Simulation summary

Calculations on NiSi64 (R-3m) with r²SCANh yield a V/N of 20 Å^3/atom.